r²SCAN gives an O vacancy holding one H in amorphous InGaZnO4 (cooled at 3 K/ps) (charge -1, with H bonded to Zn at 1.74 Å, In at 1.85 Å, and 2.42 Å from the nearest O) (remark: a learned potential made the glass; this method's wavenumbers just missed their lab check) a highest harmonic vibrational frequency of H of 1431 1/cm and a net atomic charge of H from Bader analysis of -0.43 e. optB88-vdW//rev-vdW-DF2 gives the loss of one O atom from adsorbed CH<sub>3</sub>O to the Mo(321) surface, leaving CH<sub>3</sub>* and O* (remark: not checked against measurements) an energy of reaction with all species adsorbed separately of -1.31 eV. B3LYP-D4/C-PCM gives INT2 on the aqueous-phase pathway for Si–N bond breaking by H<sub>3</sub>PO<sub>4</sub> in the Si(NH<sub>2</sub>)<sub>3</sub>-NHSi(NH<sub>2</sub>)<sub>3</sub> cluster model of silicon nitride (3 further explicit waters, etchant at 1 mol/L, associative path; at this point: adduct) a distance between the central Si and the leaving N of 2.019 Å, an internuclear separation R(Si–O) of the new bond of 1.664 Å and a new bond–leaving group bond angle of 85 deg. ωB97M-V//ωB97X-D3(BJ) predicts that the gas-phase dissociative ionization e⁻ + HtBu-amd → (CH3)2CNHC(CH3)NC(CH3)3 + CH3⁺ + 2 e⁻ (parent molecule: N,N'-di-tert-butylacetamidine) has a 0 K thermochemical threshold energy of 13.27 eV. r²SCAN on r²SCAN+rVV10 geometries predicts that a Si atom (in a molecule with no bond to the surface; bonded to O and 3 C) of intact adsorbed SiMe3(OEt) on a-SiO<sub>2</sub> (4.1 OH/nm²) (adsorption density 0.69 nm⁻²) (remark: one small patch, and a learned potential made the glass; the surface is metastable, as it has a lower form) has a ground-state QTAIM charge of Si of 2.88 e, a Si Bader charge (core-hole state, incl. hole charge) of 2.16 e and an extra electrons in the adsorbate's Bader volumes with the core hole relative to the ground state (overestimate of charge transfer) of 0.06. transition-state theory on ωB97M(2)//PBE0-D3(BJ) gives the gas-phase reaction Si(NCO)4 + NH3 → Si(NCO)3(NH2) + HNCO (remark: not checked against measurements; the barrier from the reactants' complex may be much higher) a log10(k′/s⁻¹), with k′ the pseudo-first-order rate constant at 100 Pa co-reactant and 200 °C of -9.3, a log10(k′/s⁻¹), with k′ the pseudo-first-order rate constant at 100 Pa co-reactant and 300 °C of -7.3 and a log10(k′/s⁻¹), with k′ the pseudo-first-order rate constant at 100 Pa co-reactant and 400 °C of -6.0. PBEsol gives the band of the symmetric C-H stretch of CH3 bonded to N (6 modes per cell) at the reacting site after the step Si-H* + Hf(NMe2)4 → Si-Hf(NMe2)3* + HNMe2 on H-terminated Si<sub>0.5</sub>Ge<sub>0.5</sub>(100)-(2×1) (one H per dimer atom) (simulation cell of 1.2 nm²) (remark: one random arrangement of the alloy; the product may have lower forms) an average interatomic distance in the bonds that stretch of 1.112 Å. r²SCAN+rVV10 gives an unsupported 5-cation-layer Hf<sub>0.5</sub>Zr<sub>0.5</sub>O<sub>2</sub> (101) slab cleaved from the tetragonal P42/nmc phase (uncapped, strained +3% along both in-plane axes, Hf and Zr each occupying every other cation plane, face indexed on a 3.6 × 3.6 × 5.2 Å lattice) (remark: not checked against measurements; it may have no barrier to the lower form; only metastable; the k-mesh can miss a band edge) an electron affinity E<sub>vac</sub> − E<sub>C</sub> (bulk E<sub>C</sub>, surface with positive bound polarization charge) of 2.62 eV and a χ (bulk CBM, P⁻ surface) of 2.73 eV.